DFT results

Crystal	Space group	Functional	Remark	Elastic stiffness coefficient c11 [GPa]	Elastic stiffness coefficient c12 [GPa]	Elastic stiffness coefficient c13 [GPa]	Elastic stiffness coefficient c33 [GPa]	Elastic stiffness coefficient c44 [GPa]
Cu2TeF6	R-3	PET-MAD-S 1.6+D3(BJ) (machine-learned potential)	-	68.21	81.79	17.52	25.40	26.36
Ge2N2O	I4/mmm	SevenNet-l3i5 (machine-learned potential)	doubtful: the cell is unstable against strain in DFT	159.8	199.1	61.81	233.6	32.31